compound  space group  theory  calculated least direct gap [eV]
RbOH (rubidium hydroxide)  No. 36  HSE  5.32